Calculations on V_Mo[0] in orthorhombic molybdenum mononitride (Pnma, no. 62) (Mo chemical potential set to that of the pure element) with PBEsol on rescaled r2SCAN geometries (remark: not checked against measurements; the defect's cell may have distorted, which slightly raises its energy) yield a defect formation enthalpy ΔHf of 1.38 eV. Calculations on a neutral Rh vacancy in RhAl (Pm-3m) (removed Rh referred to the pure element) with RPBE on rescaled r2SCAN geometries (remark: not checked against measurements) yield a defect formation enthalpy ΔHf of 1.78 eV. With r2SCAN+rVV10 on rescaled r2SCAN geometries, we obtain for V_Si[0] in orthorhombic titanium disilicide (Cmcm, no. 63) (lowest-energy V_Si site, Δμ_Si = 0 relative to the elemental phase) (remark: not checked against measurements) a defect formation enthalpy ΔHf of 0.80 eV. Calculations on V_B[0] in hexagonal titanium diboride (P6/mmm, no. 191) (B chemical potential set to that of the pure element) with r2SCAN+rVV10 on rescaled r2SCAN geometries (remark: not checked against measurements) yield a defect formation enthalpy ΔHf of 3.29 eV. Calculations on a neutral Ti vacancy in TiN (Fm-3m) (removed Ti referred to the pure element) with RPBE on rescaled r2SCAN geometries (remark: not checked against measurements) yield a defect formation enthalpy ΔHf of 2.80 eV. With r2SCAN+rVV10 on rescaled r2SCAN geometries, we obtain for V_Nb[0] in hexagonal niobium(III) nitride (P6̄m2, no. 187) (Nb chemical potential set to that of the pure element) (remark: not checked against measurements) a defect formation enthalpy ΔHf of 3.89 eV. With RPBE on rescaled r2SCAN geometries, we obtain for V_B[0] in hexagonal tantalum diboride (P6/mmm, no. 191) (B chemical potential set to that of the pure element) (remark: not checked against measurements; the real crystal is probably full of vacancies, unlike this ideal one) a defect formation enthalpy ΔHf of -0.53 eV. With r2SCAN+rVV10 on rescaled r2SCAN geometries, we obtain for a neutral Sc vacancy in Al3Sc (Pm-3m) (removed Sc referred to the pure element) (remark: not checked against measurements) a defect formation enthalpy ΔHf of 2.55 eV. Calculations on V_Ta[0] in hexagonal Ta₂AlC (P6₃/mmc, no. 194) (Ta chemical potential set to that of the pure element) with PBEsol on rescaled r2SCAN geometries (remark: not checked against measurements) yield a defect formation enthalpy ΔHf of 3.63 eV. With PBEsol on rescaled r2SCAN geometries, we obtain for V_Si[0] in hexagonal pentatitanium trisilicide (P6₃/mcm, no. 193) (Si chemical potential set to that of the pure element) (remark: not checked against measurements) a defect formation enthalpy ΔHf of 4.18 eV. Calculations on a neutral N vacancy in Ti2N (P42/mnm) (removed N referred to the pure element) with PBEsol on rescaled r2SCAN geometries (remark: not checked against measurements) yield a defect formation enthalpy ΔHf of 4.70 eV. Calculations on V_W[0] in cubic tungsten mononitride (Pm3̄m, no. 221) (W chemical potential set to that of the pure element) with RPBE on rescaled r2SCAN geometries (remark: not checked against measurements) yield a defect formation enthalpy ΔHf of 3.71 eV. With r2SCAN+rVV10 on rescaled r2SCAN geometries, we obtain for V_N[0] in hexagonal tantalum(III) nitride (P6̄2m, no. 189) (N chemical potential set to that of the pure element) (remark: not checked against measurements) a defect formation enthalpy ΔHf of 3.89 eV. With r2SCAN+rVV10 on rescaled r2SCAN geometries, we obtain for V_W[0] in tetragonal tungsten silicide (I4/mmm, no. 139) (W chemical potential set to that of the pure element) (remark: not checked against measurements; vacancy energies converge slowly with the cell's size in this crystal) a defect formation enthalpy ΔHf of 3.31 eV. Calculations on a neutral Al vacancy in NbAl3 (I4/mmm) (the lowest of the inequivalent Al sites, removed Al referred to the pure element) with PBEsol on rescaled r2SCAN geometries (remark: not checked against measurements) yield a defect formation enthalpy ΔHf of 2.31 eV. Calculations on V_Al[0] in tetragonal copper dialuminide (I4/mcm, no. 140) (Al chemical potential set to that of the pure element) with r2SCAN+rVV10 on rescaled r2SCAN geometries (remark: not checked against measurements) yield a defect formation enthalpy ΔHf of 1.43 eV. Calculations on V_Al[0] in hexagonal Ti₂AlC (P6₃/mmc, no. 194) (Al chemical potential set to that of the pure element) with PBEsol on rescaled r2SCAN geometries (remark: not checked against measurements) yield a defect formation enthalpy ΔHf of 3.02 eV. With RPBE on rescaled r2SCAN geometries, we obtain for a neutral V vacancy in VC (Fm-3m) (reconstructed, with host C displaced off the lattice sites, removed V referred to the pure element) (remark: not checked against measurements; run without spin, though r2SCAN would give the crystal moments) a defect formation enthalpy ΔHf of 3.62 eV. With r2SCAN+rVV10 on rescaled r2SCAN geometries, we obtain for V_O[0] in tetragonal ruthenium oxide (P4₂/mnm, no. 136) (O chemical potential set to that of the pure element) (remark: not checked against measurements; run without spin, though r2SCAN would give the crystal moments) a defect formation enthalpy ΔHf of 4.15 eV. With r2SCAN+rVV10 on rescaled r2SCAN geometries, we obtain for a neutral C vacancy in HfC (Fm-3m) (removed C referred to the pure element) (remark: not checked against measurements) a defect formation enthalpy ΔHf of 1.54 eV. With r2SCAN+rVV10 on rescaled r2SCAN geometries, we obtain for V_Co[0] in cubic cobalt monosilicide (P2₁3, no. 198) (Co chemical potential set to that of the pure element) (remark: not checked against measurements) a defect formation enthalpy ΔHf of 1.32 eV. Calculations on V_Ta[0] in cubic elemental tantalum (Im3̄m, no. 229) with r2SCAN+rVV10 on rescaled r2SCAN geometries (remark: not checked against measurements) yield a defect formation enthalpy ΔHf of 3.19 eV. As measured, Ta (bcc, Im-3m) has a vacancy formation energy of 2.8 eV. Calculations on V_W[0] in trigonal tungsten hemicarbide (P3̄1m, no. 162) (W chemical potential set to that of the pure element) with r2SCAN+rVV10 on rescaled r2SCAN geometries (remark: not checked against measurements) yield a defect formation enthalpy ΔHf of 1.54 eV. With RPBE on rescaled r2SCAN geometries, we obtain for V_Ti[0] in orthorhombic titanium monosilicide (Pnma, no. 62) (Ti chemical potential set to that of the pure element) (remark: not checked against measurements) a defect formation enthalpy ΔHf of 3.10 eV. With r²SCAN, we obtain for a neutral Si vacancy in ZrSi2 (Cmcm) (the lowest of the inequivalent Si sites, removed Si referred to the pure element) (remark: not checked against measurements) a defect formation enthalpy ΔHf of 0.84 eV. With r²SCAN, we obtain for V_C[0] in cubic zirconium(IV) carbide (Fm3̄m, no. 225) (C chemical potential set to that of the pure element) (remark: not checked against measurements) a defect formation enthalpy ΔHf of 1.14 eV. With PBEsol on rescaled r2SCAN geometries, we obtain for V_C[0] in cubic titanium(IV) carbide (Fm3̄m, no. 225) (C chemical potential set to that of the pure element) (remark: not checked against measurements) a defect formation enthalpy ΔHf of 0.69 eV. With PBEsol on rescaled r2SCAN geometries, we obtain for V_Ru[0] in cubic RuTi (Pm3̄m, no. 221) (Ru chemical potential set to that of the pure element) (remark: not checked against measurements) a defect formation enthalpy ΔHf of 2.70 eV. With r²SCAN, we obtain for V_Ru[0] in tetragonal Ru₂Al₃ (I4/mmm, no. 139) (Ru chemical potential set to that of the pure element) (remark: not checked against measurements) a defect formation enthalpy ΔHf of 2.67 eV. Calculations on V_Hf[0] in cubic hafnium(III) nitride (Fm3̄m, no. 225) (Hf chemical potential set to that of the pure element) with r2SCAN+rVV10 on rescaled r2SCAN geometries (remark: not checked against measurements) yield a defect formation enthalpy ΔHf of 1.57 eV. With RPBE on rescaled r2SCAN geometries, we obtain for V_N[0] in trigonal niobium subnitride (P3̄1m, no. 162) (lowest-energy V_N site, Δμ_N = 0 relative to the elemental phase) (remark: not checked against measurements) a defect formation enthalpy ΔHf of 2.94 eV. Calculations on a neutral Si vacancy in RhSi (Pnma) (removed Si referred to the pure element) with PBEsol on rescaled r2SCAN geometries (remark: not checked against measurements) yield a defect formation enthalpy ΔHf of 3.27 eV.